{"compound": "K2LiScI2Br4", "space_group": "I4/m", "system": "-0.75% biaxial strain in the (110) plane", "method": "r2SCAN+rVV10", "energy relative to the unstrained cell [meV/atom]": 0.440, "mean in-plane stress, positive in tension [GPa]": -0.309}
{"compound": "zinc-blende ZnS", "system": "(111) biaxial strain, ε∥ = -3%, ε⊥ = 0", "method": "DFT-PBEsol", "energy relative to the unstrained cell [meV/atom]": 23.00, "mean in-plane stress, positive in tension [GPa]": -6.492}